* NiRb2Sb2 (#63): r2SCAN+rVV10 nearest neighbours (Ni–Sb) 2.52 Å, nearest neighbours (Rb–Ni) 3.25 Å, nearest neighbours (Rb–Sb) 3.69 Å
* Ga7Cu3 (#229): DFT (r2SCAN) nearest neighbours (Cu–Ga) 2.52 Å, nearest neighbours (Ga–Ga) 2.52 Å
* Co2YBC (#63): DFT (r2SCAN) nearest neighbours (Co–C) 1.75 Å, nearest neighbours (Co–B) 2.22 Å, nearest neighbours (Y–C) 2.45 Å
* Mg2Pt3Cu (Cmmm): DFT (r2SCAN) nearest neighbours (Mg–Pt) 2.67 Å, nearest neighbours (Pt–Cu) 2.70 Å
* GaRhMg2 (#194): DFT (r2SCAN) nearest neighbours (Rh–Ga) 2.50 Å, nearest neighbours (Mg–Rh) 2.88 Å
* UCu2Rb2S4 (#12): DFT (r2SCAN) nearest neighbours (Cu–S) 2.32 Å, nearest neighbours (U–S) 2.71 Å, nearest neighbours (Rb–S) 3.32 Å
* AlZn2Sc (#38): DFT (r2SCAN) nearest neighbours (Zn–Al) 2.72 Å, nearest neighbours (Zn–Zn) 2.76 Å, nearest neighbours (Sc–Zn) 2.79 Å
* AlPdRhMg (#216): DFT (r2SCAN) nearest neighbours (Mg–Pd) 2.64 Å, nearest neighbours (Mg–Rh) 2.64 Å, nearest neighbours (Rh–Al) 2.64 Å
* CoY5 (#12): DFT (r2SCAN) nearest neighbours (Y–Co) 2.88 Å, nearest neighbours (Y–Y) 3.35 Å
* CaLa2Cu2O7 (I4/mmm): DFT (r2SCAN) nearest neighbours (Cu–O) 1.89 Å, nearest neighbours (La–O) 2.42 Å, nearest neighbours (Ca–O) 2.70 Å
* Cs6Ni5F16 (Cmce): r2SCAN+U nearest neighbours (Ni–F) 1.94 Å, nearest neighbours (Cs–F) 2.98 Å
* Sn2InLiBr6 (#146): r2SCAN+rVV10 nearest neighbours (Li–Br) 2.76 Å, nearest neighbours (Sn–Br) 2.77 Å, nearest neighbours (In–Br) 3.14 Å
* Ca2Ir4Ga3Sn (P-4m2): DFT (r2SCAN) nearest neighbours (Ir–Ga) 2.48 Å, nearest neighbours (Ir–Sn) 2.58 Å, nearest neighbours (Ca–Ir) 3.17 Å
* TaW (P4/nmm): DFT (r2SCAN) nearest neighbours (W–W) 2.74 Å, nearest neighbours (Ta–W) 2.80 Å
* RhTi6Te2 (#189): DFT (r2SCAN) nearest neighbours (Ti–Rh) 2.51 Å, nearest neighbours (Ti–Te) 2.79 Å
* ScZr3C2S2 (P3m1): DFT (r2SCAN) nearest neighbours (Zr–C) 2.32 Å, nearest neighbours (Sc–C) 2.34 Å, nearest neighbours (Sc–S) 2.67 Å, nearest neighbours (Zr–S) 2.68 Å